Simulation summary

When an interstitial oxygen atom paired with a substitutional phosphorus atom on the aluminum site in cubic Al in Fm3̄m (108 atoms in the defect-free supercell) is calculated with r2SCAN meta-GGA, the distance between the oxygen and phosphorus atoms in the most energetically favorable arrangement found is 3.18 angstrom.